A surface Co atom (bonded to 9 Co, and to O of the adsorbate; 0.2 Å above the adsorbate-free surface's top heavy atom) beside intact adsorbed BuOH on pristine Co(0001) (adsorption density 1.19 nm⁻²) was studied in PBEsol ΔSCF on r²SCAN+rVV10 geometries (remark: its lab check passed, but had no case like this; its calibration, in a metal, may not carry over; about the mean of a spin-split line), where its core-level Co 2p3/2 binding energy (from the Fermi level, calibrated to one measured line) equals 778.21 eV.